Calculated properties

When a (10-11)-oriented surface of rhombohedral YRh4Ga2Al (R-3m) (Rh termination above Al and, on the other side, Ga termination above Rh) is calculated with DFT (r2SCAN), the mean surface excess energy per unit area is 1.87 J/m² and the azimuthally averaged mean surface stress (tensile > 0) is 1.9 N/m.